r2SCAN and r2SCAN+rVV10 gives monoclinic KSbS$_2$ in C2/c, monoclinic a largest ω$_{LO}$ among the polar modes of 346 cm⁻¹.